Sr2SnO4 (P42/ncm) / HSE06 / mean atomic volume 14.9 A^3/atom
intermetallic Ag4NiIn3 (P2/m), biaxially strained by +1% in the (100) plane / PET-OMat-S (machine-learned potential) / mean atomic volume 19.3 A^3/atom
CaF2 (calcium fluoride) (Fm-3m), +0.5% uniaxial deformation along [111] / mBJ / me* 3.23 m0
intermetallic ZrIr2Co (P4/mmm), biaxially strained by -2.4% in the (100) plane / mBEEF / calculated E_gap 0.00 eV
SiO2 (Cc), +4.5% shear strain between [010] and [001] / r2SCAN (remark: doubtful: the cell isn't fully relaxed) / me* 0.55 m0 [experiment: SiO2 (amorphous): electron mass 0.5 m_e (film, tunnelling effective mass, thermally grown thin oxide, Fowler-Nordheim tunnelling)]
CoTi2Te4 (C2/m) / vdW-DF-C09 / E_f -0.51 eV/atom
Rb2BaCd2Se4 (rubidium barium cadmium selenide) (C2/m) / PET-OMat-S (machine-learned potential) / lowest ω_opt(Γ) (< 0 if imaginary) 33.76 cm^-1
PbVS3 (Cmc21), on the lattice of BaVS3 / r2SCAN / density of states N(E) averaged over approximately EF ± 0.2 eV 0.191 states/eV per atom / spin polarization P close to the Fermi level 85.29 % / maximum site-projected spin moment 1.085 μB
La3CuTiS7 (lanthanum copper titanium sulfide) (P6_3) / PBEsol / me* 2.66 m0
ScGe2BiTe5 (P3m1) / GLLB-SC / calculated direct gap Eg,dir 1.170 eV
intermetallic NbMn8Fe3 (P3m1) / r2SCAN (remark: doubtful: it relaxed to a cell whose proportions differ from the given one's by over 8%) / incompressibility 76 GPa
As2O3 (R3m), -2% uniaxial deformation along [1-100] / LDA (remark: doubtful: it relaxed to a cell whose proportions differ from the given one's by over 8%) / me* 0.46 m0
La2SbSe (Imma) / r2SCAN / density of states N(E) averaged over approximately EF ± 0.4 eV 0.429 states/eV per atom
Sr2LuFeO6 (strontium lutetium iron oxide) (Fm-3m) / r2SCAN (remark: not the ground state) / magnetization M 0.30 Bohr magnetons per atom
Fe6GaGe (iron gallium germanide) (P4/mmm), biaxially strained by +1.5% in the (001) plane / PBEsol / calculated E_gap 0.00 eV
Hg3Cd2S2Te3 (Imm2), at 3 GPa / PBEsol / mean atomic volume 23.4 A^3/atom
CsGeBiI6 (P-31c) / r2SCAN / E_f -0.88 eV/atom
Rb2FeBr5 (I4mm) / r2SCAN (remark: not the ground state) / E_f -1.49 eV/atom
Cr2N (chromium nitride) (P4_2/mnm) / HSE06 / density of states N(E) averaged over approximately EF ± 0.2 eV 0.673 states/eV per atom
C5H10CdN4O4S2 (P2_12_12_1), at 4 GPa / HSE06+D3(BJ) / calculated E_gap 5.18 eV
CdI2-type MgI2 / GW (G0W0 from LDA) / calculated direct gap Eg,dir 5.267 eV
RhCo6Pt (P4/mmm), -1.5% biaxial strain in the (100) plane / r2SCAN / calculated E_gap 0.00 eV
Bi2S2Se (R3m) / v2-sregTM / harmonic mean of the directional hole effective masses 0.329 m0
NiCs2TeO6 (P-3m1) / PBEsol / E_f -1.29 eV/atom
Al2B5N4As3 (R3m) / SOGGA (remark: doubtful: it includes the strain energy of another functional's geometry) / E_f -0.27 eV/atom
RhAg6 (I4/mmm) / PBEsol / calculated E_gap 0.00 eV
Pb4SSe2Te (I-42m) / PBEsol (remark: doubtful) / harmonic mean of the directional hole effective masses 0.533 m0
CoLa2CaSrTe2O12 (R3) / HSE06 / magnetization M 0.16 Bohr magnetons per atom
alpha-TeO2 (P41212) / LAK / me* 0.98 m0
intermetallic ScNb3Co8 (R3m) / MACE-MPA-0 (machine-learned potential) / incompressibility 194 GPa
C6H10N2O4 (Ibam), at 1.5 GPa / rVV10 / calculated direct gap Eg,dir 1.448 eV
intermetallic Ti6AgIn (Pm-3), at 1.5 GPa / r2SCAN (remark: doubtful: the average over energy may be far from the value at the Fermi level itself, and can even change the other way) / density of states N(E) averaged over approximately EF ± 0.2 eV 0.967 states/eV per atom